{"compound": "Ba2UCdO6", "space_group": "Fm-3m", "method": "PBEsol+U", "remark": "doubtful", "electron effective mass m* [m0]": 1.77}
{"compound": "Mg3P2O8", "space_group": "Cmce", "system": "on the lattice of Mg3V2O8", "method": "r2SCAN meta-GGA", "electron effective mass m* [m0]": 0.42}
{"compound": "Mg2RuH6", "space_group": "Fm-3m", "system": "at 3 GPa", "method": "r2SCAN-L", "electron effective mass m* [m0]": 0.75}
{"compound": "Cs2Li4WO6", "space_group": "P-3m1", "method": "LDA+U", "electron effective mass m* [m0]": 1.07}